Relaxed structures from a DFT study of interstitial O near the interface of amorphous HfO2 on monolayer MoS2

They can include metastable forms and reference structures, such as a clean host or a free molecule. Learned potentials proposed many of the starting structures, and made any amorphous part.

A periodic cell (H16Hf92Mo32O193S64, charge +1, net moment 1 μB), relaxed in HSE06+D3(BJ):
397
Lattice="12.6898 10.9897 0 -12.6898 10.9897 0 0 0 19.6023" pbc="T T T"
S 1.27 1.356 1.544
S -3.479 4.1 1.541
S -0.307 4.098 1.54
S -1.896 6.846 1.518
S -5.085 6.858 1.528
S 1.278 6.852 1.537
S 7.604 6.853 1.528
S -9.824 9.612 1.537
S -0.299 9.614 1.524
S 2.864 9.614 1.545
S 9.197 9.62 1.546
S -5.083 12.349 1.54
S 7.599 12.351 1.527
S -6.673 15.09 1.543
S -3.475 15.083 1.55
S -0.307 15.082 1.549
S 6.014 15.093 1.536
S -1.896 17.828 1.515
S 1.276 17.835 1.531
S -0.3 20.597 1.508
S 2.848 4.098 1.57
S 4.418 6.866 1.568
S -6.672 9.611 1.563
S -3.489 9.627 1.559
S 6.013 9.608 1.559
S 1.269 12.345 1.559
S -8.26 12.351 1.552
S -1.893 12.357 1.575
S 4.425 12.35 1.551
S 10.792 12.359 1.555
S 2.845 15.085 1.567
S 4.42 17.856 1.562
Mo -1.885 8.68 3.05
Mo -1.886 19.668 3.038
Mo -0.316 0.43 3.072
Mo -1.897 3.201 3.089
Mo 1.264 3.181 3.097
Mo -6.666 5.94 3.07
Mo -3.495 5.942 3.058
Mo -0.311 5.937 3.066
Mo 2.85 5.935 3.092
Mo 6.024 5.939 3.074
Mo -8.253 8.692 3.092
Mo -5.087 8.681 3.072
Mo 1.276 8.682 3.068
Mo 4.438 8.693 3.096
Mo 7.602 8.681 3.067
Mo -9.843 11.433 3.09
Mo -6.669 11.437 3.09
Mo -3.5 11.445 3.089
Mo -0.31 11.421 3.095
Mo 2.849 11.435 3.099
Mo 6.02 11.437 3.084
Mo 9.187 11.444 3.07
Mo -8.25 14.178 3.093
Mo -5.079 14.183 3.072
Mo -1.894 14.191 3.103
Mo 1.267 14.172 3.106
Mo 4.44 14.179 3.09
Mo 7.609 14.184 3.062
Mo -3.494 16.931 3.059
Mo -0.31 16.925 3.068
Mo 2.852 16.924 3.087
Mo 1.275 19.671 3.057
S 1.244 1.336 4.611
S -3.499 4.119 4.607
S -0.315 4.126 4.617
S 2.86 4.104 4.636
S -5.077 6.853 4.602
S -1.911 6.853 4.585
S 1.268 6.854 4.616
S 4.447 6.852 4.622
S 7.615 6.857 4.601
S -9.847 9.595 4.62
S -6.66 9.6 4.63
S -3.483 9.574 4.573
S -0.305 9.572 4.593
S 2.847 9.595 4.628
S 6.034 9.603 4.628
S 9.209 9.578 4.56
S -8.256 12.346 4.63
S -1.914 12.345 4.63
S 1.258 12.334 4.633
S 4.442 12.35 4.631
S 10.769 12.342 4.609
S -5.09 12.361 4.623
S 7.604 12.361 4.611
S -6.656 15.103 4.612
S -3.499 15.114 4.615
S -0.31 15.119 4.629
S 2.866 15.097 4.635
S 6.035 15.103 4.607
S -1.91 17.847 4.582
S 1.272 17.847 4.61
S 4.446 17.841 4.618
S -0.307 20.566 4.578
H -3.657 10.117 6.674
H 9.015 10.109 6.665
H -1.378 7.411 6.924
H -1.362 18.416 6.916
H -3.708 3.418 7.134
O -10.292 12.923 7.115
H -3.629 14.35 7.056
O 2.487 12.998 7.215
O -0.667 2.571 7.254
O -0.76 10.64 7.278
O 11.885 10.677 7.254
O 9.136 10.783 7.339
O -0.597 13.552 7.345
O -0.503 18.528 7.333
O -0.535 7.486 7.38
O -3.515 10.784 7.351
H -6.367 16.443 7.419
H 6.303 16.435 7.439
O 6.721 6.326 7.546
Hf -1.925 12.168 7.526
Hf 10.696 12.182 7.512
O 1.575 4.76 7.648
O -5.982 6.317 7.56
O 1.638 15.752 7.601
O 3.619 6.626 7.66
O 3.644 17.639 7.653
O -8.383 9.841 7.834
O 4.309 9.787 7.838
O -3.678 13.796 7.849
O -7.335 14.895 7.787
O 5.336 14.885 7.79
O 8.92 13.826 7.906
O -10.782 9.81 7.975
O 1.906 9.758 7.977
Hf 1.023 2.817 8.211
O -1.609 16.041 8.223
Hf 3.625 4.745 8.264
Hf -9.593 11.532 8.323
Hf 3.092 11.492 8.311
O -7.511 12.119 8.261
O 5.167 12.085 8.253
Hf 1.072 13.847 8.338
Hf 3.62 15.747 8.292
O -1.636 4.94 8.385
Hf -0.025 9.275 8.437
Hf -0.034 20.294 8.382
O -5.13 9.009 8.489
O 7.556 8.996 8.487
Hf 0.165 16.838 8.538
Hf 0.089 5.829 8.57
Hf -9.432 8.258 8.634
Hf -6.065 13.596 8.622
Hf 3.248 8.232 8.661
Hf 6.583 13.592 8.662
Hf 5.98 10.239 8.841
Hf -6.712 10.245 8.855
O 1.286 7.496 9.088
O 1.308 18.53 9.055
Hf 7.228 7.063 9.248
O -5.182 11.687 9.244
O 7.495 11.677 9.245
O 1.008 1.153 9.294
Hf -5.489 7.072 9.257
O 1.089 12.105 9.308
O 2.929 3.141 9.407
O -3.579 6.439 9.402
O -1.987 8.857 9.414
Hf -3.58 10.082 9.397
Hf 9.104 10.072 9.398
O -2.21 11.714 9.43
O 10.447 11.739 9.42
O -3.54 17.45 9.37
O -1.977 19.856 9.392
O -5.083 15.381 9.48
Hf -2.973 15.426 9.477
Hf -3.109 4.405 9.618
O 5.294 8.038 9.589
O -7.387 8.125 9.576
O 2.984 14.216 9.58
O 7.469 15.394 9.569
O 0.587 15.276 9.869
O 0.677 4.211 10.032
O 3.694 5.438 10.211
O 3.726 16.546 10.182
O 3.19 11.118 10.313
O -9.551 11.197 10.33
O 0.428 20.693 10.34
O -0.552 6.53 10.417
O 0.469 9.68 10.383
O -0.476 17.546 10.424
O 5.953 13.533 10.529
O -6.634 13.61 10.505
O -1.538 14.19 10.532
O -1.588 3.24 10.616
O 3.063 8.225 10.778
O 8.466 8.538 10.841
O -6.92 10.637 10.782
O 5.815 10.555 10.777
O 3.062 19.298 10.754
Hf -2.499 7.378 10.928
O -4.246 8.565 10.854
Hf -2.454 18.35 10.912
O -4.072 13.661 11.018
O 8.554 13.654 11.008
O -6.195 6.238 11.079
O 6.526 6.161 11.058
Hf 2.456 3.978 11.183
Hf 0.865 7.878 11.205
Hf -11.564 11.482 11.169
Hf 1.203 11.492 11.197
Hf 0.884 18.936 11.173
Hf 4.626 6.926 11.297
Hf -8.065 7 11.299
O 8.88 10.939 11.305
O -3.792 10.957 11.309
Hf -2.328 12.571 11.309
Hf 10.302 12.572 11.311
O -2.424 16.328 11.303
O -2.51 5.372 11.4
Hf -5.551 12.063 11.423
Hf 7.102 12.056 11.43
Hf 2.969 14.987 11.458
Hf -5.549 15.147 11.493
Hf 6.848 15.156 11.567
Hf -0.47 15.673 11.611
Hf -0.602 4.735 11.708
Hf -8.664 10.213 11.862
Hf 4.066 10.173 11.862
O 1.388 5.597 11.952
O -8.283 14.204 12.033
O 1.523 16.413 11.961
O 1.687 2.284 12.087
O -1.049 8.237 12.119
O 1.824 13.287 12.091
O -1.035 19.252 12.11
O -0.677 0.746 12.171
O -0.612 11.758 12.189
O 4.905 15.236 12.301
O -7.575 15.293 12.368
O -7.464 8.624 12.485
O 5.257 8.568 12.461
O -10.634 10.243 12.476
O 2.124 10.261 12.509
Hf -4.415 9.317 12.774
Hf 8.287 9.302 12.755
O -3.413 7.423 13.003
O 4.602 11.615 13.019
O -5.751 13.428 13.015
O 6.888 13.423 13.043
O -3.389 18.391 12.987
O 1.53 18.877 13.026
O -4.503 4.694 13.056
O 1.532 7.915 13.051
O -8.171 11.573 13.119
O -4.386 15.683 13.079
O 3.783 17.546 13.137
O 3.805 6.534 13.179
O -5.554 10.892 13.167
O 7.164 10.88 13.182
O -2.838 12.709 13.288
O 9.825 12.712 13.292
O -0.353 14.586 13.343
O -0.376 3.616 13.379
O 9.974 9.841 13.515
O -2.716 9.853 13.516
O 2.789 4.088 13.596
O -0.523 6.169 13.671
O 2.804 15.029 13.68
O -0.48 17.156 13.652
Hf 1.796 6.102 13.99
Hf 1.806 17.074 13.983
Hf -1.612 18.952 14.044
Hf 1.347 2.629 14.148
Hf -1.635 7.975 14.061
Hf -1.478 11.37 14.134
Hf 11.197 11.362 14.122
Hf 1.345 13.6 14.132
O -6.649 5.981 14.209
O 6.042 5.959 14.225
Hf -7.648 7.77 14.332
Hf 5.077 7.787 14.331
Hf -4.107 14.008 14.318
Hf 8.558 14.029 14.293
Hf -4.618 6.31 14.416
O -5.49 8.344 14.399
O 7.217 8.32 14.391
Hf 1.624 9.472 14.395
Hf -6.771 11.903 14.447
Hf 5.932 11.895 14.443
Hf -4.595 17.293 14.428
Hf 1.62 20.453 14.377
O -0.414 9.61 14.517
Hf 4.66 15.481 14.451
O -0.413 20.6 14.518
Hf 4.625 4.545 14.582
O -10.967 11.546 14.659
O 1.723 11.542 14.669
O -9.118 9.108 14.838
O 3.581 9.095 14.831
O 4.817 13.506 15.13
O -2.655 17.192 15.149
Hf -1.108 4.809 15.21
O -2.671 6.212 15.156
O -7.863 13.535 15.157
Hf -1.087 15.793 15.175
O -0.22 1.783 15.332
O 0.957 4.574 15.316
O -0.219 12.77 15.337
O 0.963 15.559 15.313
O 1.344 7.546 15.385
O 1.363 18.539 15.368
O -2.479 3.297 15.465
O -4.846 4.559 15.527
O 3.39 5.833 15.54
O 7.548 12.8 15.541
O -2.463 14.283 15.467
O -4.853 15.538 15.534
O 3.454 16.836 15.473
O 5.735 10.296 15.638
O -5.141 12.794 15.555
O -6.96 10.337 15.668
O -2.474 11.545 15.804
O 10.214 11.544 15.799
O -2.7 8.731 15.88
O 9.996 8.723 15.873
O 2.297 2.618 16.088
O 2.29 13.593 16.099
O -7.432 7.837 16.361
O 5.262 7.821 16.369
O -0.665 17.52 16.45
O -0.679 6.521 16.484
O -4.825 6.972 16.493
O 7.879 6.964 16.491
Hf -5.61 8.931 16.591
Hf 7.087 8.925 16.599
O -11.023 9.689 16.633
O 1.671 9.685 16.638
O 5.308 15.516 16.596
O -7.397 15.555 16.616
Hf -11.387 11.721 16.698
Hf 1.313 11.724 16.712
Hf -8.784 9.518 16.843
Hf 3.912 9.515 16.844
Hf -1.433 2.095 17.028
Hf -1.426 13.09 17.035
Hf -2.488 7.142 17.131
Hf -8.442 13.433 17.119
Hf 4.26 13.455 17.091
Hf -2.469 18.128 17.121
O -0.821 4.076 17.169
O -4.585 10.543 17.166
O 8.105 10.544 17.151
O -0.818 15.074 17.156
Hf 0.858 18.723 17.244
Hf 1.254 3.996 17.291
Hf -5.466 5.093 17.34
Hf 0.846 7.734 17.263
Hf -2.396 10.209 17.346
Hf 10.292 10.204 17.336
O -9.335 11.536 17.297
O 3.369 11.528 17.284
Hf 1.255 14.981 17.285
O -0.587 11.134 17.401
O 12.1 11.133 17.395
Hf -5.448 16.088 17.353
Hf 3.821 16.983 17.447
Hf 3.811 6.005 17.505
Hf -4.918 12.556 17.523
Hf 7.774 12.563 17.51
O 3.077 7.93 17.817
O 1.666 16.916 17.846
O 3.077 18.914 17.795
O 1.657 5.928 17.884
O -1.036 8.488 17.933
O -6.867 12.569 17.934
O 5.825 12.557 17.908
O -1.033 19.469 17.929
O 0.592 2.219 17.995
O 0.584 13.211 18.005
O 3.276 14.992 18.041
O 3.272 3.992 18.061
O -7.032 9.482 18.139
O 5.662 9.504 18.13
O 7.829 14.442 18.148
O -3.499 5.672 18.225
O -2.917 12.283 18.183
O 9.772 12.279 18.178
O -4.856 14.442 18.152
O -3.489 16.663 18.226
O -3.666 8.547 18.27
O 9.018 8.543 18.255
O -7.007 6.101 18.517
O 5.698 6.091 18.54
H -6.855 10.359 18.5
H 5.83 10.396 18.461
H -3.127 4.893 18.643
H -3.112 15.888 18.648
H 5.873 6.815 19.145
H -6.845 6.867 19.071
H -3.765 8.455 19.218
H 8.919 8.46 19.204

A periodic cell (H16Hf92Mo32O193S64), relaxed in HSE06+D3(BJ):
397
Lattice="12.6898 10.9897 0 -12.6898 10.9897 0 0 0 19.6023" pbc="T T T"
S -3.44 4.108 1.546
S -0.267 4.109 1.547
S -5.051 6.868 1.526
S -1.856 6.854 1.511
S 1.318 6.864 1.535
S 7.641 6.873 1.529
S -9.787 9.631 1.546
S -3.449 9.638 1.536
S -0.256 9.628 1.511
S 2.907 9.631 1.545
S -5.051 12.368 1.528
S 7.639 12.366 1.54
S -6.637 15.11 1.539
S -3.439 15.104 1.541
S -0.264 15.103 1.547
S 6.052 15.105 1.548
S -1.855 17.849 1.518
S 1.317 17.856 1.541
S -0.259 20.618 1.521
S 1.309 1.373 1.556
S 2.887 4.114 1.57
S 4.459 6.885 1.571
S -6.639 9.625 1.555
S 6.055 9.628 1.564
S 9.24 9.641 1.553
S -8.226 12.368 1.553
S -1.853 12.376 1.557
S 1.313 12.365 1.556
S 4.467 12.369 1.561
S 10.834 12.373 1.567
S 2.888 15.105 1.578
S 4.457 17.873 1.574
Mo -1.846 8.695 3.034
Mo -1.845 19.686 3.047
Mo -0.273 0.449 3.089
Mo -1.857 3.216 3.097
Mo 1.305 3.199 3.105
Mo -6.627 5.956 3.078
Mo -3.456 5.956 3.054
Mo -0.272 5.952 3.067
Mo 2.891 5.952 3.094
Mo 6.064 5.956 3.075
Mo -8.212 8.71 3.097
Mo -5.047 8.698 3.062
Mo 1.315 8.698 3.063
Mo 4.477 8.709 3.099
Mo 7.643 8.698 3.071
Mo -0.273 11.438 3.082
Mo -9.803 11.452 3.099
Mo -6.631 11.454 3.083
Mo -3.462 11.46 3.068
Mo 2.887 11.451 3.101
Mo 6.059 11.454 3.094
Mo 9.228 11.461 3.083
Mo -8.21 14.195 3.093
Mo -5.041 14.2 3.064
Mo -1.857 14.207 3.091
Mo 1.305 14.189 3.108
Mo 4.479 14.196 3.102
Mo 7.648 14.199 3.073
Mo -3.456 16.948 3.057
Mo -0.272 16.943 3.071
Mo 2.89 16.942 3.099
Mo 1.314 19.689 3.069
S 1.292 1.36 4.63
S -3.458 4.14 4.612
S -0.275 4.144 4.626
S 2.902 4.123 4.639
S -5.033 6.876 4.6
S -1.874 6.873 4.576
S 1.306 6.873 4.615
S 4.487 6.868 4.625
S 7.655 6.871 4.603
S -9.804 9.613 4.628
S -6.614 9.62 4.626
S -3.44 9.593 4.555
S -0.27 9.59 4.582
S 2.882 9.609 4.627
S 6.073 9.616 4.634
S 9.248 9.592 4.569
S 1.288 12.347 4.63
S -8.21 12.365 4.632
S -5.046 12.376 4.61
S -1.881 12.36 4.613
S 4.476 12.364 4.64
S 7.643 12.377 4.623
S 10.811 12.361 4.624
S -6.614 15.118 4.611
S -3.46 15.127 4.607
S -0.278 15.132 4.626
S 2.899 15.113 4.645
S 6.075 15.121 4.619
S -1.874 17.86 4.584
S 1.306 17.863 4.621
S 4.487 17.861 4.628
S -0.268 20.582 4.592
H -3.626 10.125 6.654
H 9.037 10.119 6.672
H -1.419 7.439 6.941
H -1.405 18.444 6.961
H -3.68 3.412 7.143
H -3.659 14.418 7.126
O -0.794 10.674 7.245
O -10.23 13.019 7.217
O 2.476 13.028 7.214
O -0.639 2.58 7.337
O -0.551 7.524 7.344
O 11.899 10.666 7.275
O -3.533 10.799 7.332
O 9.15 10.791 7.348
O -0.62 13.575 7.323
H 6.279 5.46 7.426
O -0.537 18.523 7.366
O 6.716 6.318 7.538
Hf -1.958 12.199 7.527
Hf 10.725 12.184 7.545
H 6.297 16.44 7.454
O 1.577 4.769 7.613
O -5.976 6.318 7.567
O 3.614 6.633 7.631
O 1.596 15.77 7.615
O 3.629 17.634 7.637
O -8.392 9.801 7.816
O 4.293 9.808 7.817
O -7.384 14.897 7.781
O 5.319 14.891 7.795
O 1.893 9.79 7.948
O -3.735 13.827 7.888
O 8.937 13.814 7.907
O -10.79 9.782 7.967
O -7.53 12.097 8.224
O 5.158 12.09 8.245
Hf 1.027 2.859 8.342
Hf 3.572 4.747 8.282
O -1.698 5.021 8.34
Hf -9.608 11.507 8.299
Hf 3.081 11.513 8.306
Hf 1.044 13.862 8.328
Hf 3.594 15.75 8.289
O -1.673 16.005 8.341
Hf -0.042 9.299 8.388
Hf -0.031 20.29 8.425
O -5.132 8.996 8.475
O 7.551 8.994 8.481
Hf 0.083 5.832 8.562
Hf 3.236 8.237 8.625
Hf -6.117 13.612 8.629
Hf 0.101 16.828 8.567
Hf -9.435 8.232 8.655
Hf 6.572 13.594 8.655
Hf -6.712 10.242 8.807
Hf 5.965 10.23 8.836
O 1.272 7.534 9.052
O 1.293 18.514 9.076
Hf 7.194 7.062 9.249
O -5.194 11.69 9.212
O 7.484 11.673 9.242
O 1.029 1.123 9.311
Hf -5.505 7.078 9.273
O 1.049 12.126 9.292
O -3.607 6.434 9.445
O -1.987 8.848 9.389
Hf -3.579 10.069 9.382
Hf 9.093 10.067 9.402
O -2.215 11.721 9.419
O 10.455 11.71 9.44
O -3.591 17.43 9.429
O -1.989 19.846 9.411
O -5.211 15.393 9.543
O 2.948 3.22 9.581
Hf -3.092 4.412 9.607
O -7.408 8.089 9.59
O 5.283 8.089 9.562
O 2.967 14.225 9.581
Hf -3.081 15.405 9.599
O 7.468 15.377 9.567
O 0.542 4.266 9.88
O 0.58 15.265 9.899
O 3.694 5.553 10.166
O 3.697 16.568 10.175
O 0.43 9.729 10.34
O -9.54 11.159 10.296
O 3.154 11.173 10.309
O -0.494 6.557 10.446
O -0.499 17.544 10.443
O 0.453 20.69 10.38
O 5.935 13.536 10.52
O -6.739 13.552 10.495
O -1.594 3.2 10.584
O -1.573 14.199 10.572
O 3.048 8.295 10.747
O -6.899 10.584 10.73
O -4.239 8.557 10.843
O 8.446 8.55 10.849
O 5.774 10.582 10.766
O 3.058 19.281 10.786
Hf -2.477 7.355 10.932
Hf -2.477 18.352 10.934
O 8.545 13.634 11.023
O -4.127 13.654 11
O -6.203 6.235 11.096
O 6.483 6.231 11.066
Hf 0.866 7.966 11.166
Hf -11.52 11.509 11.201
Hf 1.165 11.527 11.181
Hf 0.882 18.915 11.195
Hf 4.607 6.978 11.291
O -3.789 10.946 11.272
O 8.867 10.937 11.308
Hf -2.376 12.57 11.307
Hf 10.302 12.562 11.319
Hf 4.61 17.964 11.35
O -2.429 5.348 11.373
Hf -5.57 12.066 11.363
Hf 7.094 12.061 11.417
Hf 2.928 15.009 11.45
O -2.43 16.342 11.372
Hf 2.951 3.991 11.46
Hf -5.847 15.168 11.541
Hf -0.491 4.68 11.628
Hf 6.827 15.154 11.55
Hf -0.492 15.677 11.625
Hf -8.642 10.213 11.821
Hf 4.027 10.2 11.843
O 1.512 5.412 11.959
O 1.51 16.46 11.969
O 1.801 2.297 12.104
O -1.046 8.276 12.117
O 1.791 13.307 12.09
O -1.044 19.249 12.123
O -0.642 0.772 12.196
O -0.643 11.766 12.188
O 4.889 4.271 12.279
O 4.873 15.293 12.285
O -7.463 8.637 12.498
O 5.215 8.613 12.472
O 2.06 10.243 12.47
O -10.58 10.272 12.516
Hf -4.416 9.32 12.751
Hf 8.275 9.322 12.758
O -8.125 11.699 12.939
O -4.512 4.685 13.027
O -3.388 7.401 12.967
O 1.514 7.886 13.018
O 4.531 11.624 13.034
O 6.848 13.429 13.03
O -5.825 13.455 13.011
O -4.498 15.692 13.027
O -3.403 18.41 12.986
O 3.768 6.557 13.145
O -5.529 10.923 13.086
O 1.523 18.898 13.055
O 7.127 10.891 13.165
O 3.784 17.574 13.222
O -2.872 12.705 13.286
O 9.815 12.691 13.297
O -0.369 3.591 13.361
O -0.37 14.596 13.358
O -2.726 9.844 13.514
O 9.97 9.85 13.516
O -0.488 6.163 13.643
O 2.785 4.039 13.68
O 2.777 15.044 13.675
O -0.478 17.17 13.682
Hf 1.786 6.079 13.976
Hf -1.627 7.954 14.04
Hf 1.789 17.087 14.013
Hf 1.333 2.601 14.148
Hf -1.501 11.362 14.122
Hf 11.198 11.365 14.136
Hf 1.324 13.606 14.134
Hf -1.621 18.962 14.051
O 6.04 6.003 14.181
O -6.665 6.012 14.251
Hf 5.035 7.785 14.321
Hf -6.78 12.014 14.322
Hf -4.132 14.041 14.275
Hf 8.538 14.009 14.27
Hf 4.639 4.534 14.445
Hf -4.613 6.281 14.379
Hf -7.6 7.85 14.378
O -5.421 8.294 14.385
O 7.199 8.349 14.387
Hf 1.6 9.456 14.368
Hf 5.89 11.906 14.425
Hf -4.618 17.307 14.39
Hf 1.626 20.456 14.406
O -0.437 9.599 14.536
Hf 4.631 15.522 14.46
O -0.413 20.603 14.53
O -10.978 11.523 14.712
O 1.693 11.531 14.652
O 3.551 9.112 14.827
O -9.14 9.074 14.945
O -2.675 6.189 15.123
O 4.79 13.526 15.118
O -7.894 13.587 15.127
O -2.669 17.205 15.135
Hf -1.11 4.788 15.155
O -6.686 10.095 15.235
Hf -1.113 15.794 15.182
O -0.246 1.776 15.341
O 0.946 4.564 15.314
O -0.244 12.758 15.333
O 0.935 15.549 15.326
O -2.5 3.291 15.44
O 1.349 7.546 15.364
O -2.491 14.283 15.442
O 1.332 18.537 15.406
O -4.874 4.528 15.501
O 3.42 5.856 15.474
O -5.168 12.819 15.518
O 7.528 12.785 15.522
O -4.849 15.562 15.501
O 3.394 16.787 15.541
O 5.706 10.319 15.638
O -2.504 11.536 15.792
O 10.195 11.541 15.805
O -2.775 8.714 15.884
O 9.992 8.733 15.877
O -7.64 10.946 15.905
O 2.255 2.582 16.108
O 2.261 13.578 16.096
O -0.693 6.548 16.416
O 5.242 7.831 16.354
O -7.402 7.883 16.411
O -4.805 6.904 16.485
O 7.861 6.977 16.474
O -0.696 17.489 16.49
Hf 7.057 8.929 16.572
O 1.639 9.677 16.633
O 5.285 15.5 16.611
O -7.378 15.587 16.581
Hf -5.528 8.835 16.652
O -11.059 9.67 16.709
Hf 1.277 11.707 16.695
Hf 3.884 9.514 16.837
Hf -11.424 11.721 16.757
Hf -1.47 2.108 17.023
Hf -8.898 9.506 16.968
Hf -1.463 13.074 17.022
O -0.853 4.098 17.135
Hf -2.5 7.113 17.108
O -4.629 10.556 17.142
Hf -8.466 13.406 17.093
Hf 4.233 13.439 17.078
Hf -2.502 18.128 17.118
Hf 0.83 7.728 17.234
O 8.085 10.533 17.151
O -0.853 15.049 17.157
Hf 1.23 3.992 17.28
Hf -5.479 5.055 17.324
Hf -2.44 10.205 17.331
Hf 10.268 10.204 17.347
O 3.335 11.521 17.279
Hf 1.216 14.955 17.29
Hf -5.476 16.1 17.318
Hf 0.817 18.686 17.282
Hf 3.819 5.99 17.44
O -0.626 11.112 17.388
O 12.064 11.139 17.427
O -9.458 11.56 17.494
Hf 7.749 12.544 17.488
Hf -4.946 12.579 17.493
Hf 3.784 16.924 17.497
O 1.637 5.924 17.845
O 3.059 7.919 17.791
O -1.096 8.462 17.932
O 5.802 12.553 17.898
O 1.619 16.871 17.89
O 3.046 18.849 17.881
O -1.053 19.459 17.944
O 0.523 2.244 18.013
O 3.27 3.99 18.009
O -6.871 12.65 17.988
O 0.547 13.182 18.001
O 5.636 9.496 18.124
O -7.017 9.566 18.083
O 7.828 14.42 18.141
O -4.816 14.462 18.099
O 3.245 14.949 18.062
O -3.507 5.66 18.233
O -3.777 8.517 18.232
O -2.949 12.265 18.173
O 9.739 12.28 18.177
O -3.514 16.689 18.241
O 9.007 8.546 18.266
H -6.841 10.455 18.416
O 5.681 6.113 18.525
H 5.808 10.385 18.462
O 5.679 17.044 18.525
H -3.153 15.884 18.618
H -3.131 4.887 18.66
H 5.838 6.878 19.082
H -6.854 6.754 19.161
H -3.904 8.417 19.177
H 8.912 8.417 19.21
